Simulation summary

PBE run on NiPtSi2 in Pmn21 finished: mean atomic volume = 13.9 Å^3/atom
MACE-MPA-0 (machine-learned potential) run on Nb2O9Pb3Sn in P4/mmm (remark: without LO-TO splitting) finished: maximum zone-center phonon frequency (no LO-TO splitting) = 601 1/cm